DFT results

[transition-state theory on r2SCAN+rVV10] phosphorus-doped oxide (PSG) with 1 P per 8 Si (Si32P4O74 cell), reaction Si-O + CH3OH → Si-OCH3 + H-O of one molecule with one Si-O bond, at one 1.63 Å bond picked for a low transition state and for a low product, with the attacked Si bonded to 4 O, and the leaving O to 2 Si at an angle of 126° to the bond (remark: not checked against measurements; the glass is a bond-switching model; no tunnelling or back reaction): log10 of the prefactor in s⁻¹ (including the zero-point term, 900 °C) = 11.9
[DD-PBE0 on HSE06 geometries] monoclinic zirconium(IV) oxide, hydrogen interstitial paired with a chlorine-for-oxygen substitution (H_i–Cl_O), charge -1, spin 1/2, on the O site with 3 Zr at a mean 2.09 Å, about C1 symmetry, nucleus: Zr with 7 O at 2.05 to 2.34 Å and 1 Cl at 3.28 Å, 4.02 Å from the atom with the most spin (remark: hardly checked against measurements for such a metal; the orbital term is left out, and may be large; the isotropic part lacks core polarization): axial ⁹¹Zr hyperfine coupling b (A∥ = a + 2b) = 0.95 MHz